Calculated properties

Y4CSn2 (I4/mmm), (100) surface, 4.7 Å film; r²SCAN; specific surface energy 1.05 J/m2
β-diniobium carbide(11-20) surface (P-31m), 8.1 Å thin film; r²SCAN; density of states within about 0.2 eV of the Fermi energy 0.667 states/eV per atom